DFT-PBEsol run on CsCl-type AlPd, +0.8% strain applied along the [110] axis finished: lowest q = 0 optical phonon frequency ν_opt (minus sign if imaginary) = 233.1 cm^-1
SevenNet-l3i5 (machine-learned potential) run on lead zirconium titanium oxide (Pb₂ZrTiO₆) (space group Fm3̄m, cubic) finished: lowest q = 0 optical phonon frequency ν_opt (minus sign if imaginary) = -140.0 cm^-1
DFT-PBEsol run on HfO₄Si (space group F4̄3m, cubic) finished: lowest q = 0 optical phonon frequency ν_opt (minus sign if imaginary) = 54.67 cm^-1, mean electronic dielectric constant ε_∞ = 2.243, directionally averaged long-wavelength refractive index = 1.498, birefringence (n_e − n_o) = 0.000; vs lab value: HfO4Si (phase not stated): electronic permittivity = 3.8
DFT-PBEsol run on barium gallium tantalum oxide (Ba₂GaTaO₆) (space group P4/mmm, tetragonal) finished: lowest q = 0 optical phonon frequency ν_opt (minus sign if imaginary) = 90.11 cm^-1, mean electronic dielectric constant ε_∞ = 5.190